DFT results

Within HSE06-D3(BJ)//r²SCAN+rVV10, the reaction [C4H9S]* + HfCpCl3 → Cl* + [C4H9S]Hf(C5H5)Cl2 (HfCpCl3 = trichloro(cyclopentadienyl)hafnium) at a full inhibitor layer of butanethiol (bound by BuSH + OH* → C4H9S* + H2O; 3.3 per nm²) on amorphous HfO2 with 6.7 OH per nm² (1.19 nm² cell) (remark: not checked against measurements; from a constrained structure, not a true saddle; one patch of a glass that a learned potential made; the constraint may raise the top; the products lie above the transition state) is found to have a transition-state energy (relative to the separated reactants) of -0.32 eV. Within transition-state theory on r²SCAN+rVV10, (cyclopentadienyl)tris(dimethylamido)hafnium adsorbed on alpha-cristobalite SiO2(101) with a surface Cl concentration of 4.9 atoms nm⁻² (in-plane cell area 1.63 nm², pressure of the gas 10 Pa) (remark: not checked against measurements) is found to have a log10 of the equilibrium fractional coverage by the intact molecule, ignoring reactions (250 °C) of -9.3. Within rev-vdW-DF2//r²SCAN+rVV10, the reaction [C6H5N]H* + ZnEt2 → [C6H5N]ZnEt* + C2H6 (ZnEt2 = diethylzinc) at a full inhibitor layer of aniline (bound by aniline → C6H6N* + ½ H2; 4.5 per nm²), less one molecule per cell, on clean (100) surface of TiN (slab cell with a surface area of 1.78 nm²) (remark: not checked against measurements) is found to have a transition-state energy (relative to the separated reactants) of 1.04 eV and a reaction energy (from the separated reactants to the separated products) of -1.16 eV. Bis(tert-butylimido)bis(dimethylamido)molybdenum adsorbed on a full inhibitor layer of butanethiol (bound by BuSH → C4H9S* + ½ H2; 6.1 per nm²) on bare W(110) (1.48 nm² cell) was studied in r²SCAN+rVV10 (remark: not checked against measurements), where its molecular adsorption energy (negative if bound) equals -0.58 eV. The reaction TaCl5 → TaCl4* + Cl* at a full inhibitor layer of butanethiol (bound by BuSH → C4H9S* + ½ H2; 5.7 per nm²) on bare Ru(0001) surface (in-plane cell area 1.57 nm², pressure of the gas 10 Pa) was studied in transition-state theory on r²SCAN+rVV10 (remark: not checked against measurements; an unconfirmed saddle; the inhibitors move aside, over an unknown barrier; with estimated vibrations), where its log10 of the prefactor of the reaction from the adsorbed state in s⁻¹ (400 °C) equals 11.9 and its log10 of the rate constant of the reaction from the adsorbed state in s⁻¹ (400 °C) equals 0.2. The reaction Ru(EtCp)2 → C14H17Ru* + H* (by C-H scission; Ru(EtCp)2 = bis(ethylcyclopentadienyl)ruthenium) at a full inhibitor layer of butylsilane (bound by SiH3(nBu) → SiC4H11* + ½ H2; 6.1 per nm²) on bare Cu(111) surface (in-plane cell area 1.48 nm², pressure of the gas 10 Pa) was studied in transition-state theory on rev-vdW-DF2//r²SCAN+rVV10 (remark: not checked against measurements; a surface atom is drawn up, over an unknown barrier; from a constrained structure, not a true saddle; with estimated vibrations), where its Arrhenius activation energy of the reaction from the adsorbed state (250 °C) equals 4.68 eV, its log10 of the rate constant of the reaction from the adsorbed state in s⁻¹ (250 °C) equals -31.2 and its log10 of the reaction probability per collision (250 °C) equals -46.3.